Simulation summary

PBEsol+DMFT run on F6 Mn1 Pt1 (R3̄), uniaxial strain ε = +3% along [112̄0] finished: largest lasting moment of a d shell in the paramagnet = 4.879 μB, largest instantaneous moment of a d shell = 4.892 μB
r2SCAN meta-GGA run on Al1 As5 Ga2 In2 (I4̄m2) finished: hole mass (harmonic mean over directions) = 0.118 m_e
AM05 run on In2B2PSbAs2 (Pm) finished: volume = 20.5 Å³/atom
r2SCAN meta-GGA run on Au2 Cs1 H6 Rb1 (I4̄m2) finished: energy of formation = -0.25 eV/atom